hybrid DFT (HSE06) predicts that Cu2HgGeSe2Te2 (Fmm2) has a density of states within about 0.4 eV of the Fermi level of 0.042 states/eV per atom. DFT (PBEsol) gives BaPdP (P-6m2) (remark: doubtful) a density of states within about 0.4 eV of the Fermi level of 0.702 states/eV per atom. DFT (PBEsol) predicts that kotulskite (PdTe) (remark: doubtful) has a density of states within about 0.4 eV of the Fermi level of 0.436 states/eV per atom. OFR2 gives Ti2Cr2AlC3 MAX phase a density of states within about 0.4 eV of the Fermi level of 0.486 states/eV per atom, a spin polarisation near the Fermi level of 30.35 % and a largest spin moment on one atom of 1.269 μB.